Computed values

Within r2SCAN, ZrAl6 (C2/m) (on the lattice of TiAl6) is found to have a density of electronic states g(E) within roughly 0.2 eV on either side of the Fermi level of 0.559 states/eV per atom.